{"formula": "lead zirconate", "sg": "#8", "xc": "DFT (r2SCAN)", "r2SCAN gap without the coupling [eV]": 3.08}
{"formula": "Rb3LaBr6", "sg": "P21/c", "xc": "DFT (r2SCAN)", "r2SCAN gap without the coupling [eV]": 4.62}
{"formula": "TlPb2YBr8", "sg": "P2/m", "xc": "DFT (r2SCAN)", "r2SCAN gap without the coupling [eV]": 3.03}
{"formula": "LiLa2SbO6", "sg": "P21/c", "xc": "DFT (r2SCAN)", "r2SCAN gap without the coupling [eV]": 4.93}
{"formula": "Bi2F7", "sg": "#11", "xc": "DFT (r2SCAN)", "r2SCAN gap without the coupling [eV]": 1.95}
{"formula": "Cs2RbOCl", "sg": "Cmcm", "xc": "DFT (r2SCAN)", "r2SCAN gap without the coupling [eV]": 1.67}
{"formula": "K2SbCl5", "sg": "P21/c", "xc": "DFT (r2SCAN)", "r2SCAN gap without the coupling [eV]": 3.63}
{"formula": "Ga2Bi2BaO7", "sg": "#5", "xc": "DFT (r2SCAN)", "r2SCAN gap without the coupling [eV]": 3.43}
{"formula": "MgPbCs2I6", "sg": "#225", "xc": "DFT (r2SCAN)", "r2SCAN gap without the coupling [eV]": 2.52}
{"formula": "C6H9Cl3O", "sg": "#14", "xc": "DFT (r2SCAN)", "r2SCAN gap without the coupling [eV]": 3.96}
{"formula": "Sr3AsN", "sg": "#11", "xc": "DFT (r2SCAN)", "r2SCAN gap without the coupling [eV]": 0.67}
{"formula": "VAg2LiSe4", "sg": "#121", "xc": "DFT (r2SCAN)", "r2SCAN gap without the coupling [eV]": 0.34}
{"formula": "HfGa2BaCl8", "sg": "#10", "xc": "DFT (r2SCAN)", "r2SCAN gap without the coupling [eV]": 2.82}
{"formula": "C18H30N4S2", "sg": "#2", "xc": "DFT (r2SCAN)", "r2SCAN gap without the coupling [eV]": 3.96}
{"formula": "MgCs2Se2", "sg": "#72", "xc": "DFT (r2SCAN)", "r2SCAN gap without the coupling [eV]": 2.98}
{"formula": "Ta2O5", "sg": "Pmma", "lab value": "Ta2O5 (phase not stated): band gap = 3.9 eV", "xc": "DFT (r2SCAN)", "r2SCAN gap without the coupling [eV]": 2.51}
{"formula": "TaMg2Na3O6", "sg": "#12", "xc": "DFT (r2SCAN)", "r2SCAN gap without the coupling [eV]": 4.99}
{"formula": "NaCO2Cl", "sg": "#12", "xc": "DFT (r2SCAN)", "r2SCAN gap without the coupling [eV]": 5.27}
{"formula": "Li3GaAl2O6", "sg": "C2/m", "xc": "DFT (r2SCAN)", "r2SCAN gap without the coupling [eV]": 6.16}
{"formula": "TiTlSbO4", "sg": "#11", "xc": "DFT (r2SCAN)", "r2SCAN gap without the coupling [eV]": 3.47}
{"formula": "RuSiON5H12F7", "sg": "#7", "xc": "DFT (r2SCAN)", "r2SCAN gap without the coupling [eV]": 3.22}
{"formula": "PbCaSr", "sg": "#62", "xc": "DFT (r2SCAN)", "r2SCAN gap without the coupling [eV]": 0.59}
{"formula": "C9H18Cl2N6OS", "sg": "#2", "xc": "DFT (r2SCAN)", "r2SCAN gap without the coupling [eV]": 2.61}
{"formula": "SrAsS3", "sg": "#14", "xc": "DFT (r2SCAN)", "r2SCAN gap without the coupling [eV]": 2.50}